orthorhombic lithium orthoarsenate (Li3AsO4) [Pmn21, no. 31], neutral Va_O defect (site 3 of 3), 32 atoms per supercell, pure elements as reference
functional: PBEsol
ΔEf: 3.23 eV